DFT results

When an O atom (bonded to 3 Ga at 1.86 to 1.92 Å) in amorphous In-Ga-Zn oxide (In:Ga:Zn = 1:2:1) (defect-free, quenched sample 6) is calculated with r2SCAN (remark: such values missed their lab check; a learned potential made the glass), the C_Q(¹⁷O) is 6.17 MHz and the asymmetry ηQ of the quadrupole coupling tensor is 0.19. When an O atom (bonded to 2 Ga and 1 Zn; 2.58 Å from the defect) at an O vacancy holding two H (charge 0; as two H on metals; the missing O was bonded to 3 Ga; nearest metals Ga at 1.7 Å, Ga at 1.9 Å, Ga at 2.1 Å, Zn at 2.9 Å and Ga at 3.0 Å) in a-GaZnO (Ga:Zn = 5:1) is calculated with r2SCAN (remark: such values missed their lab check; a learned potential made the glass), the C_Q(¹⁷O) is 4.67 MHz and the asymmetry ηQ of the quadrupole coupling tensor is 0.29. We ran r2SCAN on an O atom (bonded to 2 In and 2 Zn at 1.93 to 2.26 Å) in amorphous phase of In-Ga-Zn-O with 5:1:3 cation stoichiometry (defect-free, quenched sample 5) (remark: such values missed their lab check; a learned potential made the glass) and found that its C_Q(¹⁷O) is 2.59 MHz and its asymmetry ηQ of the quadrupole coupling tensor is 0.75. We ran HSE06 on r2SCAN geometries on an O atom (bonded to 1 Ga and 3 Zn; 3.12 Å from the defect) at an O vacancy with one H 4.0 Å away (charge -1; as H on metal; the missing O was bonded to 1 Ga and 2 Zn; the metals nearest to the vacant site are Zn at 1.4 Å, Zn at 1.7 Å, Ga at 2.1 Å, Ga at 3.1 Å and Zn at 3.2 Å) in a-GaZnO (Ga:Zn = 1:2) (remark: such values missed their lab check; a learned potential made the glass; metals trap two of the electrons, and in HSE06 such forms are almost never as stable as charge +1) and found that its C_Q(¹⁷O) is -2.81 MHz. When an O atom (bonded to 2 Ga and 2 Zn; 2.49 Å from the defect) at an O vacancy (charge 0; the missing O was bonded to 2 Ga and 1 Zn; nearest metals Ga at 1.3 Å, Ga at 1.5 Å, Zn at 3.1 Å, Ga at 3.9 Å and In at 3.9 Å) in amorphous InGaZnO₄ with a low mass density of 5.24 g cm⁻³ is calculated with HSE06 on r2SCAN geometries (remark: such values missed their lab check; a learned potential made the glass), the C_Q(¹⁷O) is -3.10 MHz. We ran HSE06 on r2SCAN geometries on an O atom (bonded to 1 Ga and 3 Zn at 1.89 to 2.17 Å) in amorphous Ga-Zn oxide (Ga:Zn = 1:5) (defect-free, quenched sample 7) (remark: such values missed their lab check; a learned potential made the glass) and found that its C_Q(¹⁷O) is -2.66 MHz. When an O atom (bonded to 3 In and 1 Zn; 3.02 Å from the defect) at interstitial H (charge -1; as a hydroxyl; nearest metals In at 2.7 Å, In at 2.8 Å, Zn at 2.9 Å, In at 3.2 Å and In at 3.3 Å) in amorphous phase of In-Ga-Zn-O with 10:1:1 cation stoichiometry is calculated with r2SCAN (remark: such values missed their lab check; a learned potential made the glass; it may ionize in a larger cell; metals trap two of the electrons, and in HSE06 such forms are almost never as stable as charge +1), the C_Q(¹⁷O) is -1.28 MHz and the asymmetry ηQ of the quadrupole coupling tensor is 0.55. When an O atom (bonded to 2 In and 1 Ga at 1.81 to 2.13 Å) in a-InGaO (In:Ga = 3:1) (defect-free, quenched sample 5) is calculated with r2SCAN (remark: such values missed their lab check; a learned potential made the glass), the C_Q(¹⁷O) is 5.15 MHz and the asymmetry ηQ of the quadrupole coupling tensor is 0.54. We ran r2SCAN on an O atom (bonded to 3 In and 1 Ga at 1.98 to 2.14 Å) in a-InGaO (In:Ga = 2:1) (defect-free, quenched sample 8) (remark: such values missed their lab check; a learned potential made the glass) and found that its C_Q(¹⁷O) is 1.77 MHz and its asymmetry ηQ of the quadrupole coupling tensor is 0.55. We ran HSE06 on r2SCAN geometries on an O atom (bonded to 2 Ga and 2 Zn; 3.96 Å from the defect) at interstitial H (charge -1; as a hydroxyl; nearest metals Zn at 2.2 Å, Zn at 2.3 Å, Zn at 2.4 Å, Zn at 2.5 Å and Zn at 2.8 Å) in a-GaZnO (Ga:Zn = 1:1) (remark: such values missed their lab check; a learned potential made the glass; metals trap two of the electrons; includes a lasting rearrangement of the glass) and found that its C_Q(¹⁷O) is -1.85 MHz. We ran LAK on r2SCAN geometries on an O atom (bonded to 1 In and 3 Zn; 3.05 Å from the defect) at an O vacancy (charge +2; the missing O was bonded to 1 In and 3 Zn; nearest metals Zn at 2.3 Å, Zn at 2.3 Å, Zn at 2.5 Å, In at 2.5 Å and Zn at 3.1 Å) in a-InZnO (In:Zn = 1:3) (remark: such values missed their lab check; a learned potential made the glass; includes a lasting rearrangement of the glass) and found that its C_Q(¹⁷O) is -0.34 MHz. When an O atom (bonded to 2 In and 2 Ga; to 1 In and 2 Ga without the defect; 3.26 Å from the defect) at an O vacancy holding one H (charge -1; as H on metal; the missing O was bonded to 1 In, 1 Ga and 1 Zn; nearest metals In at 1.9 Å, Ga at 2.0 Å, Zn at 2.4 Å, In at 2.5 Å and Ga at 3.0 Å) in amorphous phase of In-Ga-Zn-O with 3:2:1 cation stoichiometry is calculated with LAK on r2SCAN geometries (remark: such values missed their lab check; a learned potential made the glass; it may ionize in a larger cell; metals trap two of the electrons, and in HSE06 such forms are almost never as stable as charge +1; includes a lasting rearrangement of the glass), the C_Q(¹⁷O) is 2.22 MHz. We ran r2SCAN on an O atom (bonded to 2 Ga and 1 Zn at 1.85 to 1.98 Å) (the higher in coupling of 2 such) in a-GaZnO (Ga:Zn = 2:1) (defect-free, quenched sample 3) (remark: such values missed their lab check; a learned potential made the glass) and found that its C_Q(¹⁷O) is 5.68 MHz and its asymmetry ηQ of the quadrupole coupling tensor is 0.60. When an O atom (bonded to 2 In and 1 Ga; 2.31 Å from the defect) at an O vacancy holding one H (charge -1; as H on metal; the missing O was bonded to 1 In, 2 Ga and 1 Zn; nearest metals Ga at 1.6 Å, Ga at 1.8 Å, Zn at 2.5 Å, In at 2.8 Å and Ga at 3.3 Å) in amorphous In-Ga-Zn oxide (In:Ga:Zn = 2:3:1) is calculated with HSE06 on r2SCAN geometries (remark: such values missed their lab check; a learned potential made the glass; metals trap two of the electrons, and in HSE06 such forms are almost never as stable as charge +1), the C_Q(¹⁷O) is 5.75 MHz. We ran LAK on r2SCAN geometries on an O atom (bonded to 3 In and 1 Ga; 2.67 Å from the defect) at an O vacancy holding one H (charge -1; as H on metal; the missing O was bonded to 4 In; nearest metals In at 2.2 Å, In at 2.3 Å, In at 2.5 Å, In at 2.6 Å and Ga at 3.5 Å) in amorphous phase of In-Ga-Zn-O with 3:1:1 cation stoichiometry (remark: such values missed their lab check; a learned potential made the glass; it may ionize in a larger cell; metals trap two of the electrons, and in HSE06 such forms are almost never as stable as charge +1; the sign means little, as η is near 1) and found that its C_Q(¹⁷O) is -3.20 MHz. We ran LAK on r2SCAN geometries on an O atom (bonded to 4 In; 3.19 Å from the defect) at interstitial H (charge -1; as a hydroxyl; nearest metals In at 2.5 Å, In at 2.6 Å, In at 2.7 Å, In at 2.8 Å and In at 2.9 Å) in amorphous In2O3 (remark: such values missed their lab check; a learned potential made the glass; it may ionize in a larger cell; metals trap two of the electrons, and in HSE06 such forms are almost never as stable as charge +1; includes a lasting rearrangement of the glass) and found that its C_Q(¹⁷O) is 1.11 MHz. When an O atom (bonded to 2 In and 2 Zn; 3.78 Å from the defect) at interstitial H (charge -1; as a hydroxyl; nearest metals In at 2.5 Å, In at 2.7 Å, In at 2.8 Å, In at 2.8 Å and In at 3.1 Å) in a-InZnO (In:Zn = 1:1) is calculated with LAK on r2SCAN geometries (remark: such values missed their lab check; a learned potential made the glass; it may ionize in a larger cell; metals trap two of the electrons, and in HSE06 such forms are almost never as stable as charge +1), the C_Q(¹⁷O) is 1.87 MHz. We ran r2SCAN on an O atom (bonded to 2 Ga and 1 Zn; 3.73 Å from the defect) at interstitial H (charge -1; as H on metal; nearest metals Zn at 1.7 Å, Zn at 1.8 Å, Zn at 1.9 Å, Ga at 3.5 Å and In at 3.5 Å) in amorphous In-Ga-Zn oxide (In:Ga:Zn = 2:1:3) (remark: such values missed their lab check; a learned potential made the glass; usually not the lowest form at this charge; includes a lasting rearrangement of the glass) and found that its C_Q(¹⁷O) is 4.08 MHz and its asymmetry ηQ of the quadrupole coupling tensor is 0.39. When an O atom (bonded to 3 Zn at 1.83 to 1.91 Å) in amorphous phase of In-Ga-Zn-O with 1:1:2 cation stoichiometry (defect-free, quenched sample 7) is calculated with r2SCAN (remark: such values missed their lab check; a learned potential made the glass), the C_Q(¹⁷O) is 4.06 MHz and the asymmetry ηQ of the quadrupole coupling tensor is 0.40. We ran LAK on r2SCAN geometries on an O atom (bonded to 3 In and 1 Zn; 2.84 Å from the defect) at interstitial H (charge -1; as a hydroxyl; nearest metals In at 2.5 Å, Zn at 2.5 Å, In at 2.6 Å, In at 2.7 Å and In at 3.0 Å) in a-InZnO (In:Zn = 2:1) (remark: such values missed their lab check; a learned potential made the glass; it may ionize in a larger cell; metals trap two of the electrons, and in HSE06 such forms are almost never as stable as charge +1) and found that its C_Q(¹⁷O) is 3.62 MHz. We ran HSE06 on r2SCAN geometries on an O atom (bonded to 3 In at 2.07 to 2.11 Å) in a-InZnO (In:Zn = 5:1) (defect-free, quenched sample 6) (remark: such values missed their lab check; a learned potential made the glass) and found that its C_Q(¹⁷O) is 6.27 MHz. We ran r2SCAN on an O atom (bonded to 3 Ga; 2.82 Å from the defect) at an O vacancy (charge 0; the missing O was bonded to 3 Ga; nearest metals Ga at 1.5 Å, Ga at 1.8 Å, Ga at 2.4 Å, Ga at 2.9 Å and In at 3.6 Å) in a-InGaO (In:Ga = 1:5) (remark: such values missed their lab check; a learned potential made the glass) and found that its C_Q(¹⁷O) is 5.07 MHz and its asymmetry ηQ of the quadrupole coupling tensor is 0.49. When an O atom (bonded to 1 In and 3 Zn at 1.94 to 2.18 Å) in a-InZnO (In:Zn = 1:5) (defect-free, quenched sample 5) is calculated with HSE06 on r2SCAN geometries (remark: such values missed their lab check; a learned potential made the glass), the C_Q(¹⁷O) is 1.78 MHz. When an O atom (bonded to 3 In and 1 Zn at 2.03 to 2.34 Å) in amorphous phase of In-Ga-Zn-O with 1:3:6 cation stoichiometry (defect-free, quenched sample 7) is calculated with HSE06 on r2SCAN geometries (remark: such values missed their lab check; a learned potential made the glass), the C_Q(¹⁷O) is 4.59 MHz. We ran LAK on r2SCAN geometries on an O atom (bonded to 1 Ga and 3 Zn; 3.57 Å from the defect) at interstitial H (charge -1; as H on metal; nearest metals Zn at 1.6 Å, Zn at 1.7 Å, Ga at 3.0 Å, Ga at 3.1 Å and Zn at 3.6 Å) in amorphous In-Ga-Zn oxide (In:Ga:Zn = 1:1:4) (remark: such values missed their lab check; a learned potential made the glass; usually not the lowest form at this charge; the sign means little, as η is near 1) and found that its C_Q(¹⁷O) is -1.59 MHz. When an O atom (neighbours Zn at 1.88 Å (which has 4 O), Zn at 1.95 Å (4 O), In at 2.14 Å (4 O); 2.34 Å from the defect) at an O vacancy with one H 2.6 Å away (charge -1; as H on metal; the missing O was bonded to 2 In and 2 Zn; the metals nearest to the vacant site are In at 1.6 Å, In at 1.9 Å, Zn at 2.6 Å, Zn at 2.7 Å and Zn at 2.9 Å) in amorphous In-Ga-Zn oxide (In:Ga:Zn = 5:1:6) is calculated with LAK on r2SCAN geometries (remark: such values missed their lab check; a learned potential made the glass; it may ionize in a larger cell; metals trap two of the electrons, and in HSE06 such forms are almost never as stable as charge +1), the C_Q(¹⁷O) is 4.19 MHz and the asymmetry ηQ of the quadrupole coupling tensor is 0.27. When an O atom (bonded to 1 In, 2 Ga and 1 Zn; 3.32 Å from the defect) at an O vacancy holding one H (charge -1; as H on metal; the missing O was bonded to 1 In and 2 Ga; nearest metals In at 1.7 Å, Ga at 1.9 Å, Ga at 1.9 Å, Ga at 3.2 Å and Ga at 3.6 Å) in amorphous phase of In-Ga-Zn-O with 1:4:1 cation stoichiometry is calculated with LAK on r2SCAN geometries (remark: such values missed their lab check; a learned potential made the glass; metals trap two of the electrons, and in HSE06 such forms are almost never as stable as charge +1), the C_Q(¹⁷O) is -3.18 MHz. We ran r2SCAN on an O atom (bonded to 3 Ga; 3.30 Å from the defect) at interstitial H (charge -1; as H on metal; nearest metals Ga at 1.5 Å, Ga at 2.8 Å, Ga at 3.0 Å, Ga at 3.3 Å and In at 3.4 Å) in a-InGaO (In:Ga = 1:2) (remark: such values missed their lab check; a learned potential made the glass; usually not the lowest form at this charge) and found that its C_Q(¹⁷O) is 6.12 MHz and its asymmetry ηQ of the quadrupole coupling tensor is 0.36. When an O atom (bonded to 1 In and 3 Zn at 1.98 to 2.08 Å) in a-InZnO (In:Zn = 1:2) (defect-free, quenched sample 6) is calculated with HSE06 on r2SCAN geometries (remark: such values missed their lab check; a learned potential made the glass), the C_Q(¹⁷O) is -3.52 MHz. When an O atom (bonded to 1 In and 3 Zn; 2.86 Å from the defect) at an O vacancy holding one H (charge +1; as H on metal; the missing O was bonded to 1 Ga and 3 Zn; nearest metals Zn at 1.9 Å, Zn at 1.9 Å, Ga at 2.4 Å, Zn at 3.0 Å and Ga at 3.4 Å) in amorphous phase of In-Ga-Zn-O with 1:3:2 cation stoichiometry is calculated with r2SCAN (remark: such values missed their lab check; a learned potential made the glass), the C_Q(¹⁷O) is 3.02 MHz and the asymmetry ηQ of the quadrupole coupling tensor is 0.63.